DFT results

At the r²SCAN level, a Zn atom (bonded to 4 O at 1.92 to 2.00 Å) in amorphous InGaZnO4 (defect-free, quenched sample 8) (remark: such values missed their lab check; a learned potential made the glass) shows a ⁶⁷Zn quadrupole coupling C_Q (eQV_zz/h) of -15.2 MHz and a quadrupolar asymmetry parameter η$_Q$ of 0.85.